(101) copper manganite surface (space group No. 141), terminated by half a plane of Mn over Cu | r2SCAN | E$_{surf}$ 0.86 J m⁻²
TiTaN2 (space group P4/mmm), (100) surface, ending in half a plane of TaN over TiN | r2SCAN | E$_{surf}$ 1.95 J m⁻²
(0001) Al$_{3}$Ca$_{2}$Rh surface (space group No. 194), terminated by half a plane of Rh over Ca | r2SCAN | E$_{surf}$ 1.27 J m⁻²
Ba4YCo3O12 (space group C2/m), (100) surface, ending in O over Ba | r2SCAN | E$_{surf}$ 0.90 J m⁻²